Computed values

Crystal  Space group  Case  Method  Remark  Planar fault energy [mJ/m²]
Pt  Fm-3m  coherent twin boundary on (111), under 3% tensile strain along the plane's normal, counting the work against that constant stress  r2SCAN  not checked against measurements  120
zinc selenide  F-43m  (111) CTB, a rotation twin, with 10×10²⁰ free holes per cm³  HSE06 on r2SCAN geometries  not checked against measurements; the cell has little or no gap  6.4
ZnTe  F-43m  coherent twin boundary on (111), a rotation twin, with 10×10²⁰ free holes per cm³  LDA on r2SCAN geometries  not checked against measurements  12.2
NbC  Fm-3m  coherent twin boundary through the anions on (111)  r2SCAN  not checked against measurements  648